Q: What does PBE give for a lonsdaleite-type Sn(0001) slab (3.9 Å film, hydrogen-capped)?
A: The electron affinity is 4.5 eV.

Q: What does LDA give for an isolated sheet of bulk Janus 3R-MoSSe (4 layers) (remark: doubtful)?
A: The electron affinity is 5.9 eV.